Within r2SCAN+rVV10, a single Co adatom on Ta(110) with Si in a quarter of its top layer (remark: the adatom is metastable, as it's lower once it enters or rearranges the surface; probably depends on the cell's size; the added element's arrangement is assumed) is found to have an energy change on swapping places with a surface atom of -0.278 eV. a single adatom of Mo on the Cu(111) substrate capped with one pseudomorphic Pd layer was studied in r2SCAN+rVV10 (remark: a lower site may have been missed; the adatom is metastable, as it's lower once it enters or rearranges the surface; the adatom is partly embedded, or the surface buckles under it; the added element's arrangement is assumed), where its energy change on swapping places with a surface atom equals -1.393 eV.